a-SiC:H with 42 at.% H (modeled as Si40C44H60), reaction Si-H + H2S → Si-SH + H2 of one molecule with one Si-H bond, at one 1.49 Å bond picked for a low transition state, with the attacked Si bonded to 1 H and 3 C, and the leaving H to 1 Si / r2SCAN+rVV10 (remark: not checked against measurements; the glass is a bond-switching model) / ΔE(free molecule + empty glass → pre-reaction complex): -0.02 eV